DFT results

Q: What does r2SCAN give for Mo4Fe3 (P6/mmm)?
A: The formation energy per atom is 0.14 eV atom⁻¹.

Q: What does r2SCAN+rVV10 give for La5Ru2Te2 (Cmce, #64)?
A: The formation energy per atom is -0.91 eV atom⁻¹.

Task: estimate the r2SCAN+rVV10 result for C3H7O5P (P21/c, #14).
Answer: formation energy per atom -0.97 eV atom⁻¹

Q: What does r2SCAN give for Ho5Co2Bi (I4/mcm, #140)?
A: The formation energy per atom is -0.35 eV atom⁻¹.

Q: What does r2SCAN give for RhPd2Pt9 (P4/mmm, #123)?
A: The formation energy per atom is -0.03 eV atom⁻¹.

Task: estimate the r2SCAN result for Sr2Al7 (P-3m1).
Answer: formation energy per atom -0.19 eV atom⁻¹

Q: What does r2SCAN give for Sc4C2BiS (P-6m2, #187)?
A: The formation energy per atom is -1.17 eV atom⁻¹.

Q: What does r2SCAN give for YMg3Pt (P21/m)?
A: The formation energy per atom is -0.57 eV atom⁻¹.

Q: What does r2SCAN give for Ca2Rh3PdSn4 (P-4m2, #115)?
A: The formation energy per atom is -0.65 eV atom⁻¹.

Task: estimate the r2SCAN result for CsTlTiO3 (Cmcm, #63).
Answer: formation energy per atom -2.35 eV atom⁻¹

Task: estimate the r2SCAN result for ordered Hf0.5Ti0.5Sb0.5P0.5 (P-6m2, #187).
Answer: formation energy per atom -1.05 eV atom⁻¹

Q: What does r2SCAN give for Pb2CdTeO6 (C2/c, #15)?
A: The formation energy per atom is -1.27 eV atom⁻¹.